Relaxed structures from a DFT study of P on Sb's site at the Ga core of the 90° Shockley partial in GaSb (F-43m)

They can include metastable forms and reference structures, such as a clean host or a free molecule. Learned potentials proposed many of the starting structures, and made any amorphous part.

The defect in the dipole's cell (Ga288PSb287, charge +2), relaxed in r2SCAN:
576
Lattice="21.2393 -21.3152 0.0118 23.7565 21.3152 -0.032 0 0 17.3492" pbc="T T T"
Sb 22.119 -18.204 0.012
Ga 24.599 -17.307 0.013
Sb 24.483 -14.65 0.009
Sb 16.969 -14.632 0.01
Ga 19.479 -13.747 0.013
Ga 26.955 -13.727 0.008
Sb 11.88 -11.087 0.022
Sb 19.44 -11.084 0.01
Sb 26.919 -11.083 0.003
Ga 21.949 -10.206 0.006
Sb 29.427 -7.57 -0.003
Sb 21.983 -7.544 0.008
Ga 24.491 -6.658 0.004
Ga 31.918 -6.707 0.017
Ga 9.31 -6.616 0.014
Ga 16.982 -6.647 0.002
Sb 31.966 -4.055 0.017
Sb 9.22 -3.95 0.017
Sb 24.61 -3.995 0.004
Ga 4.156 -3.104 0.018
Ga 19.656 -3.109 0.002
Ga 27.12 -3.101 -0.005
Sb 19.979 -0.458 0.018
Ga 1.227 0.452 0.026
Ga 22.5 0.454 -0.008
Sb 22.848 3.101 0.002
Sb 38.348 3.064 0.004
Sb 15.488 3.203 0.022
Ga 17.97 4.033 0.01
Ga 25.374 4.009 -0.003
Ga 40.843 4.022 -0.012
Sb 33.097 6.609 0.024
Sb 18.059 6.671 0.012
Sb 25.499 6.668 0.001
Ga 28.022 7.549 0.002
Ga 35.626 7.531 -0.005
Ga 20.545 7.554 0.001
Sb 13.123 10.172 -0.012
Sb 20.575 10.204 0.005
Sb 28.066 10.215 -0.001
Ga 15.609 11.037 0.029
Ga 23.063 11.104 -0.005
Ga 30.584 11.101 0.012
Sb 23.027 13.764 -0.009
Sb 30.561 13.773 -0.004
Ga 18.057 14.569 -0.014
Ga 25.521 14.655 -0.011
Sb 25.412 17.317 -0.019
Ga 20.405 18.182 -0.018
Sb 3.767 -0.447 0.088
Ga 8.596 0.42 0.074
Ga 33.072 3.914 0.069
Sb 15.584 13.676 0.068
Ga 34.466 -3.262 0.189
Ga 14.9 0.643 0.4
Sb 34.987 -0.681 0.697
Ga 12.65 0.588 1.569
Sb 37.628 -0.66 1.916
Sb 13.241 -3.807 2.004
Sb 30.626 -11.108 2.148
Ga 13.169 -6.51 2.115
Ga 15.873 -3.056 2.136
Sb 31.102 -0.5 2.12
Ga 26.273 0.46 2.092
Ga 42.513 0.474 2.137
Sb 11.862 3.118 2.076
Ga 7.045 4.041 2.133
Ga 9.42 7.577 2.106
Sb 21.654 17.29 2.15
Ga 24.126 18.195 2.147
Sb 18.384 -18.19 2.177
Ga 20.876 -17.291 2.181
Sb 20.746 -14.638 2.177
Sb 28.189 -14.633 2.159
Ga 15.653 -13.788 2.179
Ga 23.24 -13.755 2.174
Sb 15.648 -11.098 2.171
Sb 23.197 -11.098 2.172
Ga 33.127 -10.293 2.163
Ga 18.173 -10.206 2.181
Ga 25.688 -10.207 2.173
Ga 10.626 -10.149 2.194
Sb 33.113 -7.666 2.167
Sb 25.714 -7.553 2.171
Sb 18.212 -7.533 2.187
Sb 10.64 -7.447 2.181
Ga 20.739 -6.659 2.178
Ga 28.209 -6.678 2.163
Sb 5.463 -3.965 2.195
Sb 20.865 -3.994 2.186
Sb 28.303 -4.02 2.164
Ga 38.004 -3.275 2.167
Ga 30.797 -3.159 2.188
Ga 23.391 -3.096 2.17
Ga 7.975 -3.022 2.233
Sb 23.72 -0.444 2.153
Ga 18.874 0.442 2.23
Ga 5.065 0.46 2.241
Sb 4.596 3.105 2.172
Sb 19.14 3.095 2.179
Sb 26.635 3.107 2.153
Ga 36.932 3.864 2.166
Ga 21.638 3.995 2.172
Ga 29.206 3.971 2.16
Ga 14.27 4.133 2.154
Sb 29.297 6.647 2.163
Sb 36.882 6.574 2.156
Sb 14.344 6.744 2.178
Sb 21.761 6.652 2.171
Ga 16.842 7.548 2.18
Ga 31.841 7.513 2.205
Ga 24.26 7.559 2.168
Sb 16.853 10.183 2.193
Sb 24.307 10.221 2.167
Sb 31.872 10.211 2.179
Ga 19.331 11.08 2.173
Ga 26.813 11.116 2.166
Sb 19.292 13.729 2.17
Sb 26.793 13.782 2.161
Ga 21.768 14.634 2.161
Ga 29.303 14.684 2.168
Sb 23.777 20.855 2.155
Ga 35.589 -6.819 2.276
Sb 16.378 -0.446 2.288
Sb 34.286 3.011 2.291
Sb 35.56 -4.187 2.377
Sb 7.646 -0.364 2.391
Ga 33.547 0.445 2.613
P 12.707 -0.368 3.898
Ga 12.182 -2.751 4.198
Sb 41.228 -0.463 4.244
Ga 29.868 0.447 4.24
Ga 38.652 0.454 4.199
Sb 22.124 -18.201 4.349
Sb 24.476 -14.652 4.344
Sb 16.966 -14.645 4.343
Ga 19.477 -13.758 4.344
Ga 26.958 -13.771 4.339
Sb 19.444 -11.097 4.343
Sb 26.904 -11.124 4.337
Ga 29.389 -10.26 4.323
Ga 14.391 -10.151 4.328
Ga 21.952 -10.215 4.341
Sb 21.987 -7.554 4.341
Sb 29.381 -7.626 4.331
Sb 14.415 -7.454 4.302
Ga 31.881 -6.854 4.335
Ga 24.49 -6.66 4.337
Sb 31.88 -4.236 4.332
Sb 24.609 -4.001 4.334
Sb 9.479 -3.712 4.347
Ga 27.113 -3.11 4.329
Sb 27.379 -0.454 4.302
Ga 1.25 0.461 4.328
Sb 15.402 3.047 4.282
Sb 22.867 3.105 4.336
Sb 38.317 3.099 4.319
Sb 8.222 3.205 4.332
Ga 17.894 3.951 4.335
Ga 25.394 4.008 4.324
Ga 40.84 4.01 4.307
Ga 10.68 4.115 4.252
Sb 18.023 6.614 4.346
Sb 10.653 6.739 4.268
Sb 25.519 6.675 4.329
Ga 20.514 7.517 4.336
Ga 35.627 7.514 4.334
Ga 13.131 7.596 4.344
Ga 28.043 7.571 4.327
Sb 13.118 10.218 4.346
Sb 20.559 10.175 4.336
Sb 28.099 10.248 4.328
Ga 23.047 11.087 4.335
Ga 30.623 11.166 4.336
Sb 23.015 13.748 4.33
Sb 30.645 13.863 4.326
Ga 18.057 14.593 4.348
Ga 25.508 14.641 4.326
Sb 25.391 17.301 4.317
Ga 20.412 18.2 4.314
Ga 24.602 -17.302 4.35
Sb 11.882 -11.099 4.353
Ga 16.962 -6.608 4.355
Ga 9.417 -6.444 4.352
Sb 39.218 -4.073 4.362
Sb 17.048 -3.937 4.368
Ga 4.125 -3.117 4.35
Ga 19.619 -3.09 4.352
Sb 3.758 -0.456 4.352
Sb 19.983 -0.443 4.434
Ga 14.972 0.356 4.382
Ga 22.534 0.453 4.363
Sb 30.433 3.064 4.357
Sb 33.091 6.599 4.405
Ga 15.621 11.027 4.369
Sb 15.604 13.655 4.408
Ga 34.29 -3.29 4.543
Ga 33.055 3.902 4.465
Ga 8.847 0.629 4.616
Sb 33.798 -0.696 5.068
Ga 11.191 0.566 5.506
Sb 31.144 -0.673 6.261
Sb 37.665 -0.505 6.431
Ga 42.493 0.46 6.418
Sb 11.841 3.077 6.355
Sb 18.359 -18.2 6.513
Ga 20.858 -17.305 6.517
Sb 20.735 -14.648 6.518
Sb 28.187 -14.619 6.521
Ga 23.231 -13.767 6.516
Ga 15.7 -13.736 6.51
Sb 15.671 -11.063 6.494
Sb 23.186 -11.109 6.514
Sb 30.629 -11.106 6.494
Ga 33.119 -10.257 6.526
Ga 10.626 -10.153 6.518
Ga 18.193 -10.195 6.509
Ga 25.677 -10.224 6.505
Sb 25.696 -7.572 6.508
Sb 33.109 -7.63 6.532
Sb 10.64 -7.452 6.514
Sb 18.23 -7.533 6.506
Ga 20.753 -6.658 6.508
Ga 28.19 -6.716 6.503
Ga 13.164 -6.514 6.469
Sb 28.252 -4.071 6.505
Sb 5.45 -3.988 6.504
Sb 20.879 -3.999 6.506
Sb 13.219 -3.806 6.456
Ga 30.741 -3.275 6.481
Ga 37.963 -3.171 6.509
Ga 23.404 -3.102 6.505
Ga 7.953 -3.032 6.484
Sb 23.746 -0.452 6.519
Ga 4.893 0.46 6.539
Ga 26.255 0.477 6.495
Sb 4.594 3.118 6.507
Sb 19.114 3.087 6.509
Sb 26.616 3.122 6.504
Ga 14.304 3.996 6.461
Ga 21.628 3.983 6.497
Ga 29.167 4.009 6.495
Ga 37.038 3.993 6.526
Ga 7.048 4.059 6.516
Sb 14.331 6.645 6.49
Sb 21.756 6.646 6.504
Sb 29.282 6.674 6.505
Sb 36.948 6.662 6.501
Ga 16.818 7.517 6.513
Ga 24.261 7.547 6.497
Ga 9.427 7.573 6.454
Ga 31.819 7.553 6.54
Sb 16.844 10.16 6.535
Sb 24.306 10.21 6.5
Sb 31.864 10.236 6.513
Ga 19.328 11.053 6.504
Ga 26.813 11.102 6.496
Sb 19.302 13.701 6.501
Sb 26.787 13.767 6.491
Ga 21.768 14.641 6.496
Ga 29.295 14.665 6.487
Sb 21.659 17.303 6.487
Ga 24.134 18.207 6.486
Sb 23.802 20.871 6.463
Ga 35.597 -6.806 6.581
Sb 35.567 -4.175 6.65
Ga 15.814 -3.01 6.564
Sb 7.385 -0.412 6.576
Ga 18.63 0.45 6.568
Sb 34.518 3.064 6.635
Sb 16.013 -0.35 6.72
Ga 35.237 0.49 6.946
Sb 11.116 -0.401 8.121
Ga 30.133 0.451 8.544
Ga 10.702 4.047 8.542
Sb 14.436 -7.487 8.625
Ga 11.73 -2.986 8.55
Sb 27.545 -0.457 8.597
Sb 41.387 -0.466 8.623
Ga 38.902 0.437 8.551
Sb 30.47 3.094 8.636
Sb 10.653 6.684 8.605
Sb 22.122 -18.205 8.686
Ga 24.601 -17.308 8.687
Sb 24.485 -14.651 8.684
Sb 16.969 -14.632 8.685
Ga 19.479 -13.747 8.688
Ga 26.955 -13.726 8.678
Sb 11.88 -11.085 8.691
Sb 19.44 -11.084 8.686
Sb 26.919 -11.082 8.677
Ga 14.399 -10.172 8.661
Ga 21.95 -10.206 8.682
Ga 29.411 -10.213 8.662
Sb 29.426 -7.567 8.674
Sb 21.983 -7.544 8.685
Ga 24.49 -6.658 8.68
Ga 31.919 -6.706 8.694
Ga 9.314 -6.609 8.686
Ga 16.98 -6.643 8.675
Sb 31.966 -4.055 8.692
Sb 39.209 -4.103 8.654
Sb 17.108 -3.982 8.675
Sb 24.609 -3.995 8.681
Sb 9.228 -3.943 8.679
Ga 4.166 -3.098 8.686
Ga 19.653 -3.106 8.677
Ga 27.12 -3.101 8.672
Sb 19.978 -0.455 8.667
Ga 8.647 0.436 8.719
Ga 1.249 0.453 8.699
Ga 22.499 0.455 8.654
Sb 8.268 3.105 8.656
Sb 22.849 3.103 8.672
Sb 38.348 3.064 8.679
Sb 15.515 3.225 8.677
Ga 33.071 3.915 8.743
Ga 25.374 4.01 8.67
Ga 40.843 4.023 8.664
Ga 17.991 4.05 8.679
Sb 33.097 6.61 8.697
Sb 18.069 6.684 8.684
Sb 25.501 6.669 8.673
Ga 13.134 7.543 8.653
Ga 35.626 7.532 8.666
Ga 20.553 7.562 8.674
Ga 28.023 7.551 8.676
Sb 13.124 10.173 8.662
Sb 20.579 10.211 8.678
Sb 28.068 10.217 8.672
Ga 15.611 11.038 8.702
Ga 23.067 11.11 8.668
Ga 30.585 11.105 8.685
Sb 15.584 13.676 8.742
Sb 23.031 13.769 8.664
Sb 30.565 13.777 8.667
Ga 18.057 14.57 8.66
Ga 25.526 14.661 8.661
Sb 25.42 17.322 8.652
Ga 20.405 18.182 8.657
Sb 3.799 -0.439 8.757
Ga 34.466 -3.262 8.864
Ga 14.952 0.663 9.021
Sb 34.985 -0.681 9.373
Ga 12.658 0.651 10.004
Sb 37.626 -0.66 10.591
Sb 13.229 -3.855 10.678
Sb 11.875 3.138 10.701
Sb 28.19 -14.627 10.83
Ga 23.242 -13.756 10.849
Sb 15.644 -11.092 10.841
Sb 23.197 -11.099 10.847
Sb 30.63 -11.115 10.82
Ga 33.129 -10.295 10.838
Ga 25.689 -10.208 10.848
Sb 33.114 -7.668 10.842
Sb 25.714 -7.554 10.847
Ga 28.209 -6.679 10.841
Ga 13.173 -6.544 10.769
Sb 28.302 -4.021 10.84
Ga 38.004 -3.276 10.842
Ga 23.388 -3.095 10.845
Ga 15.855 -3.049 10.821
Sb 31.1 -0.499 10.796
Sb 23.709 -0.442 10.825
Ga 26.265 0.46 10.766
Ga 42.519 0.475 10.81
Sb 4.601 3.099 10.844
Sb 26.63 3.106 10.827
Ga 36.931 3.865 10.84
Ga 7.043 4.049 10.799
Ga 21.643 3.999 10.845
Ga 29.202 3.969 10.834
Ga 14.289 4.133 10.812
Sb 29.294 6.645 10.837
Sb 36.881 6.576 10.829
Sb 14.351 6.745 10.85
Sb 21.765 6.656 10.845
Ga 9.427 7.569 10.771
Ga 24.264 7.561 10.842
Sb 24.309 10.224 10.841
Ga 19.334 11.082 10.847
Ga 26.814 11.118 10.839
Sb 19.294 13.732 10.844
Sb 26.795 13.784 10.834
Ga 21.771 14.636 10.834
Ga 29.305 14.685 10.839
Sb 21.658 17.292 10.823
Ga 24.131 18.197 10.819
Sb 23.787 20.858 10.824
Sb 18.386 -18.189 10.853
Ga 20.879 -17.292 10.855
Sb 20.748 -14.639 10.852
Ga 15.651 -13.783 10.851
Ga 10.622 -10.158 10.866
Ga 18.171 -10.204 10.855
Sb 10.637 -7.46 10.851
Sb 18.208 -7.53 10.862
Ga 20.735 -6.656 10.853
Sb 5.467 -3.962 10.865
Sb 20.862 -3.99 10.861
Ga 30.796 -3.159 10.863
Ga 7.98 -3.022 10.891
Sb 16.405 -0.434 10.932
Ga 18.895 0.445 10.883
Ga 5.114 0.458 10.911
Sb 19.147 3.101 10.851
Ga 31.839 7.508 10.879
Ga 16.848 7.552 10.853
Sb 16.855 10.187 10.867
Sb 31.869 10.205 10.852
Ga 35.589 -6.82 10.951
Sb 34.285 3.012 10.966
Sb 35.559 -4.188 11.051
Sb 7.715 -0.355 11.065
Ga 33.545 0.445 11.288
Sb 12.653 -0.379 12.551
Ga 12.071 -2.977 12.9
Sb 41.229 -0.463 12.914
Ga 29.863 0.447 12.914
Ga 38.652 0.455 12.871
Ga 10.679 4.095 12.903
Sb 10.655 6.724 12.935
Sb 22.128 -18.202 13.023
Ga 24.609 -17.306 13.024
Sb 24.479 -14.655 13.018
Sb 16.963 -14.64 13.017
Ga 19.477 -13.758 13.017
Ga 26.961 -13.772 13.013
Sb 11.88 -11.102 13.028
Sb 19.442 -11.096 13.016
Sb 26.906 -11.125 13.012
Ga 29.393 -10.269 12.998
Ga 14.39 -10.154 13.004
Ga 21.95 -10.214 13.015
Sb 21.985 -7.553 13.014
Sb 29.383 -7.633 13.006
Sb 14.409 -7.46 12.978
Ga 31.882 -6.855 13.01
Ga 24.488 -6.659 13.012
Ga 16.955 -6.607 13.029
Ga 9.39 -6.504 13.029
Sb 31.88 -4.237 13.007
Sb 39.219 -4.074 13.036
Sb 24.608 -4.001 13.008
Sb 17.044 -3.934 13.042
Sb 9.414 -3.794 13.027
Ga 4.128 -3.116 13.022
Ga 19.615 -3.086 13.027
Ga 27.112 -3.109 13.004
Sb 3.775 -0.454 13.014
Sb 27.372 -0.453 12.977
Ga 1.261 0.461 12.996
Ga 22.525 0.452 13.039
Sb 15.437 3.092 12.96
Sb 22.862 3.104 13.013
Sb 30.431 3.063 13.031
Sb 38.317 3.1 12.993
Sb 8.208 3.211 13.003
Ga 17.921 3.979 13.012
Ga 25.389 4.005 13
Ga 40.839 4.013 12.98
Sb 18.037 6.634 13.021
Sb 25.515 6.671 13.005
Ga 20.526 7.528 13.011
Ga 35.626 7.512 13.009
Ga 13.132 7.586 13.018
Ga 28.038 7.562 13.001
Sb 13.119 10.211 13.02
Sb 20.564 10.183 13.011
Sb 28.089 10.236 13.002
Ga 15.621 11.025 13.044
Ga 23.051 11.092 13.009
Ga 30.612 11.144 13.011
Sb 23.017 13.752 13.004
Sb 30.623 13.834 13.001
Ga 18.057 14.591 13.022
Ga 25.51 14.643 13
Sb 25.393 17.303 12.991
Ga 20.413 18.199 12.987
Sb 19.973 -0.438 13.11
Ga 15.139 0.42 13.08
Ga 33.053 3.9 13.14
Sb 33.089 6.597 13.08
Sb 15.604 13.653 13.083
Ga 34.289 -3.291 13.218
Ga 8.805 0.646 13.365
Sb 33.796 -0.696 13.743
Ga 11.085 0.641 14.416
Sb 31.142 -0.673 14.934
Sb 37.665 -0.505 15.104
Ga 42.493 0.46 15.087
Sb 11.827 3.136 15.055
Ga 14.31 3.994 15.147
Ga 9.435 7.553 15.131
Sb 23.803 20.871 15.129
Sb 18.359 -18.2 15.185
Ga 20.859 -17.305 15.19
Sb 20.735 -14.648 15.191
Sb 28.186 -14.619 15.2
Ga 23.232 -13.768 15.189
Ga 15.698 -13.732 15.187
Sb 15.667 -11.058 15.174
Sb 23.186 -11.11 15.187
Sb 30.633 -11.121 15.169
Ga 33.119 -10.261 15.2
Ga 10.622 -10.167 15.197
Ga 18.191 -10.196 15.183
Ga 25.678 -10.225 15.179
Sb 25.696 -7.573 15.182
Sb 33.11 -7.633 15.206
Sb 10.634 -7.471 15.195
Sb 18.227 -7.533 15.179
Ga 20.75 -6.657 15.182
Ga 28.19 -6.718 15.176
Ga 13.166 -6.551 15.167
Sb 28.252 -4.072 15.179
Sb 5.433 -4.001 15.183
Sb 20.879 -3.997 15.178
Sb 13.213 -3.86 15.153
Ga 30.741 -3.276 15.155
Ga 37.963 -3.172 15.183
Ga 7.935 -3.059 15.177
Ga 23.404 -3.101 15.179
Ga 15.804 -3.008 15.232
Sb 23.738 -0.451 15.197
Ga 4.863 0.454 15.227
Ga 26.249 0.476 15.171
Sb 4.596 3.115 15.185
Sb 19.113 3.086 15.191
Sb 26.613 3.12 15.18
Ga 21.626 3.982 15.178
Ga 29.165 4.005 15.171
Ga 37.038 3.993 15.2
Ga 7.051 4.062 15.197
Sb 14.333 6.644 15.169
Sb 21.756 6.645 15.181
Sb 29.279 6.67 15.18
Sb 36.947 6.663 15.177
Ga 16.819 7.518 15.191
Ga 24.26 7.544 15.173
Ga 31.816 7.546 15.216
Sb 16.845 10.161 15.211
Sb 24.303 10.207 15.175
Sb 31.86 10.228 15.189
Ga 19.329 11.053 15.18
Ga 26.81 11.096 15.172
Sb 19.302 13.702 15.176
Sb 26.78 13.761 15.167
Ga 21.768 14.641 15.171
Ga 29.287 14.652 15.165
Sb 21.66 17.303 15.161
Ga 24.135 18.206 15.16
Ga 35.597 -6.808 15.256
Sb 35.568 -4.176 15.324
Sb 7.342 -0.444 15.28
Ga 18.644 0.447 15.269
Sb 34.518 3.064 15.31
Sb 16.034 -0.349 15.442
Ga 35.238 0.49 15.619
Sb 11.092 -0.396 16.967
Ga 11.72 -2.997 17.224
Ga 38.903 0.436 17.223
Ga 30.133 0.451 17.217
Ga 14.399 -10.172 17.35
Ga 29.412 -10.217 17.333
Sb 14.436 -7.488 17.327
Sb 39.209 -4.103 17.328
Sb 17.112 -3.987 17.338
Sb 27.547 -0.458 17.27
Sb 41.389 -0.465 17.295
Sb 8.263 3.096 17.337
Sb 30.471 3.094 17.311
Ga 10.698 4.044 17.258
Sb 10.65 6.679 17.301
Ga 13.131 7.543 17.331
